hexagonal Ga4Nb5(10-10) surface (P6_3/mcm, no. 193), another termination
functional: r2SCAN meta-GGA
surface energy: 2.22 J/m2

RbCaAs (P4/nmm)
functional: r2SCAN meta-GGA
formation energy: -1.04 eV/atom